Computed values

Formula & Space group & Case & Theory & Remark & Average electron effective mass [m0] \\
\hline
hexagonal BiTeCl & P6$_{3}$mc & nanosheet, N = 3 layers & rev-vdW-DF2 & doubtful: the gap is so narrow that the bands may be inverted & 0.21 \\
orthorhombic FrNaS & Cmcm & - & PBEsol & - & 0.23 \\
orthorhombic Ge$_{2}$SeTe & Pmc2$_{1}$ & - & r2SCAN+rVV10 & - & 0.22 \\
monoclinic V$_{2}$CdBr$_{6}$ & C2/m & - & HSE12 & not the ground state & 0.42 \\
InSe & - & nanosheet & r²SCAN & - & 0.19 \\
trigonal TlHgInBr$_{6}$ & P312 & - & PBEsol & - & 0.51 \\
monoclinic Mo$_{5}$S$_{7}$SeTe$_{2}$ & Cm & - & HISS & - & 0.63 \\
rhombohedral CsCrTe$_{2}$ & R$\bar{3}$m & - & r2SCAN+rVV10 & - & 0.31 \\
orthorhombic Cd$_{6}$S$_{5}$Se & C222 & - & r2SCAN+D3(BJ)-ATM & - & 0.14 \\
rhombohedral AgBC$_{4}$P$_{3}$N & R3m & - & r²SCAN & doubtful & 1.90 \\
Na2ThP2 & P-3m1 & - & r2SCAN-L & - & 0.71 \\
Mg2Cd3Se2Te3 & Cm & - & r²SCAN & - & 0.15 \\
triclinic MgAlGaS$_{2}$Se$_{2}$ & P1 & - & TASK & - & 0.68 \\
monoclinic PbCdSn$_{2}$Se$_{2}$S$_{2}$ & C2/m & - & MS-PBEl & - & 0.18 \\
monoclinic CuAg$_{2}$InP$_{2}$O$_{8}$ & C2/m & - & r²SCAN & - & 0.61 \\
hexagonal Ta$_{3}$TeI$_{7}$ & P6$_{3}$mc & nanosheet, 1 ML & r2SCAN+D3(BJ) & doubtful & 1.85 \\
monoclinic LaSeS & Cm & - & PBEsol & - & 0.55 \\
monoclinic Ga$_{2}$Se$_{5}$ & C2/m & - & r2SCAN+D4 & - & 0.24 \\
triclinic In$_{2}$Al$_{2}$AsSb$_{3}$ & P1 & - & r²SCAN & - & 0.07 \\
tetragonal GaAl$_{4}$Sb$_{5}$ & I$\bar{4}$m2 & - & r²SCAN & - & 0.17 \\
tetragonal BaZnSe$_{2}$ & P4$_{2}$/m & - & EV93 & - & 0.37 \\
tetragonal CuAuAl$_{2}$Se$_{4}$ & I$\bar{4}$ & - & WC & - & 0.08 \\
monoclinic Ca$_{2}$Nb$_{2}$O$_{7}$ & C2/m & - & r2SCAN+rVV10 & doubtful & 2.70 \\
orthorhombic Pb$_{5}$S$_{2}$Se$_{3}$ & Immm & - & LDA & doubtful & 0.13 \\
Ag2HgGeS3Te & Cm & - & HISS & - & 0.15 \\
rhombohedral Pb$_{2}$ScBiO$_{6}$ & R$\bar{3}$ & - & PBEsol & - & 0.54 \\
monoclinic Hf$_{3}$TiS$_{5}$Se$_{3}$ & Cm & nanosheet, N = 2 layers & r2SCAN+D3(BJ) & - & 0.56 \\
orthorhombic Ga$_{5}$N$_{2}$P$_{2}$As & Imm2 & - & HISS & - & 0.15 \\
orthorhombic SnGeN$_{2}$ & Ima2 & - & TASK & - & 0.27 \\
AlPS4 & C2/m & sheet, 1 layer & BLYP+D3 & - & 0.47 \\
monoclinic HfSn$_{4}$S$_{9}$Se & Cm & nanosheet, N = 2 layers & rVV10 & - & 0.72 \\
monoclinic Mg$_{2}$Ge$_{2}$PSbAs$_{2}$ & C2 & - & GLLB-SC & - & 0.14 \\